Simulation summary

Crystal	Space group	Case	Theory	Elastic strain energy [meV atom⁻¹]	Average in-plane stress (tensile positive) [GPa]
SnGeSi₄	Imm2	-2.25% (001) biaxial strain	GFN1-xTB (tight binding)	8.285	-2.510